## Ru4AuGa5 in P4/mmm
DFT-HSE06 results
calculated energy band gap: 0.00 eV

## ZnTe (zinc telluride) in P6_422
r2SCANh results
calculated energy band gap: 1.43 eV
experiment: ZnTe (cubic, F-43m): band gap 2.26 eV (300 K)

## La4VP2Se in P2/m
DFT-PBEsol results
remark: not the ground state
calculated energy band gap: 0.00 eV

## CaCdPH in P63mc, -2% biaxial strain in the (0001) plane
DD-RSH-CAM results
calculated energy band gap: 1.95 eV

## MgPtNiIn in F-43m, under 8 GPa pressure
DFT-HSE06 results
calculated energy band gap: 0.00 eV

## C8H32N4O16P4 in I-4, at 2 GPa
DD-r2SCANH results
calculated energy band gap: 10.15 eV

## nickeline (nickel monoarsenide), ε_biax = -1.5% in the (10-10) plane
DFT (LDA) results
calculated energy band gap: 0.00 eV
experiment: unstrained NiAs (niccolite, P63/mmc): band gap 0 eV (metallic, no gap)

## LiTiSe2 in P-3m1, at 4 GPa
DFT-HSE06 results
calculated energy band gap: 0.00 eV

## Mg2PdO4 in Cmmm
RS-DDH results
calculated energy band gap: 3.93 eV

## BaFe2Si in P6_3/mmc
DFT-HSE06 results
remark: doubtful: the cell isn't fully relaxed
calculated energy band gap: 0.00 eV

## ordered Ti2NiSi1.5Ge0.5 in Amm2
DFT-r2SCAN results
calculated energy band gap: 0.00 eV

## CrCu2ZnN in P4/mmm, ε_biax = -1.5% in the (001) plane
DFT-HSE06 results
calculated energy band gap: 0.00 eV

## BaAuBiSe3 in P2_1/m
DFT-PBEsol results
calculated energy band gap: 0.59 eV

## Pr2O2S in P-3m1
DFT-PBEsol results
calculated energy band gap: 0.00 eV

## SrZrSe3 in Pnma, +1% uniaxial strain along [001], other dimensions held
SG4 results
remark: doubtful: the gap is so narrow that the bands may be crossed or inverted
calculated energy band gap: 0.13 eV

## PbHgSe2 in P3m1
DFT-r2SCAN results
calculated energy band gap: 0.73 eV